Simulation summary

Q: What does r²SCAN give for orthorhombic NbPS (Immm)?
A: The absorption of a small sphere in water (400 to 700 nm) is 8.7 μm²/μm³ and the absorption of a small sphere in water (700 to 1350 nm) is 4.3 μm²/μm³.

Task: estimate the r²SCAN result for MgTi3N4 (Cmmm).
Answer: absorption of a small sphere in water (400 to 700 nm) 16 μm²/μm³ and absorption of a small sphere in water (700 to 1350 nm) 20 μm²/μm³

Q: What does r²SCAN give for rhombohedral Ga2Ti5N3 (R-3m)?
A: The absorption of a small sphere in water (400 to 700 nm) is 17 μm²/μm³ and the absorption of a small sphere in water (700 to 1350 nm) is 4.2 μm²/μm³.

Task: estimate the r²SCAN result for SrNi2Pt (R-3m).
Answer: absorption of a small sphere in water (400 to 700 nm) 17 μm²/μm³ and absorption of a small sphere in water (700 to 1350 nm) 3.9 μm²/μm³

Task: estimate the r²SCAN result for tetragonal TaMn2Ni9 (P4/mmm).
Answer: absorption of a small sphere in water (400 to 700 nm) 9.9 μm²/μm³ and absorption of a small sphere in water (700 to 1350 nm) 3.9 μm²/μm³

Task: estimate the r²SCAN result for tetragonal Ca2Cu6Ge5 (I4/mmm).
Answer: absorption of a small sphere in water (400 to 700 nm) 25 μm²/μm³ and absorption of a small sphere in water (700 to 1350 nm) 5.3 μm²/μm³

Task: estimate the r²SCAN result for cubic HfCoRuIn (F-43m).
Answer: absorption of a small sphere in water (400 to 700 nm) 12 μm²/μm³ and absorption of a small sphere in water (700 to 1350 nm) 4.5 μm²/μm³

Q: What does r²SCAN give for IrSi2 (Fm-3m)?
A: The absorption of a small sphere in water (400 to 700 nm) is 36 μm²/μm³ and the absorption of a small sphere in water (700 to 1350 nm) is 3.5 μm²/μm³.

Q: What does r²SCAN give for Sc4Sb2AsTe (P2/m)?
A: The absorption of a small sphere in water (400 to 700 nm) is 12 μm²/μm³ and the absorption of a small sphere in water (700 to 1350 nm) is 6.5 μm²/μm³.

Q: What does r2SCAN+rVV10 give for rhombohedral Ta2CSb2 (R-3m)?
A: The absorption of a small sphere in water (400 to 700 nm) is 13 μm²/μm³ and the absorption of a small sphere in water (700 to 1350 nm) is 4.6 μm²/μm³.

Task: estimate the r²SCAN result for rhombohedral La5Zr3N8 (R-3m).
Answer: absorption of a small sphere in water (400 to 700 nm) 10 μm²/μm³ and absorption of a small sphere in water (700 to 1350 nm) 27 μm²/μm³

Q: What does r²SCAN give for hexagonal SrAg6Ga4 (P-6m2)?
A: The absorption of a small sphere in water (400 to 700 nm) is 20 μm²/μm³ and the absorption of a small sphere in water (700 to 1350 nm) is 2.9 μm²/μm³.

Task: estimate the r²SCAN result for orthorhombic Hf3Ru4Ga (Pmmm).
Answer: absorption of a small sphere in water (400 to 700 nm) 8.8 μm²/μm³ and absorption of a small sphere in water (700 to 1350 nm) 5.0 μm²/μm³

Q: What does r²SCAN give for tetragonal AlTiN2 (P4/mmm)?
A: The absorption of a small sphere in water (400 to 700 nm) is 29 μm²/μm³ and the absorption of a small sphere in water (700 to 1350 nm) is 16 μm²/μm³.

Task: estimate the r²SCAN result for La4Pt2O (I4/mmm).
Answer: absorption of a small sphere in water (400 to 700 nm) 22 μm²/μm³ and absorption of a small sphere in water (700 to 1350 nm) 8.9 μm²/μm³

Q: What does r²SCAN give for orthorhombic Nb2Ru5Ir (Pbam)?
A: The absorption of a small sphere in water (400 to 700 nm) is 6.9 μm²/μm³ and the absorption of a small sphere in water (700 to 1350 nm) is 3.7 μm²/μm³.